Q: What does PBEsol give for Si: silicon with 1 As added and 3 Si removed, in charge state −2, structure 96ac90?
A: The ΔE vs. initial structure is -0.51 eV.